Computed values

formula; symmetry; method; formation enthalpy [eV per atom]
ThGa12; Fm-3m; r²SCAN+SOC; 0.03
TiCo2Hg; Fm-3m, #225; PET-OMat-S (machine-learned potential); 0.01